Formula, Case, Method, Remark, Smallest bonded Si–Si distance [Å], Maximum bond distance r_max(Si–Si) [Å], Distance from surface Si to the bonded C atom of the adsorbate [Å]
"Si(100)-(2×1), with one Cl on each dimer atom", "surface Si atom (bonded to 3 Si, and to C of the adsorbate; 1.9 Å below the adsorbate-free surface's top heavy atom) beside reacted GaMe3 (split into C2H6ClGa (with Cl from the slab, with no bond to the surface) and CH3 (on Si)), coverage 0.85 per nm²", r2SCAN+rVV10, other products may be lower, 2.36, 2.41, 1.88